Simulation summary

Crystal; Space group; Theory; Result
TeP₂O₆F₂; P3̄, trigonal; SevenNet-l3i5+D3(BJ) (machine-learned potential); lowest optical phonon at the zone centre (negative if imaginary) -43.04 cm⁻¹
Cd₂SnGeAs₄; I4̄2m, tetragonal; HSEsol; theoretical band gap 0.0 eV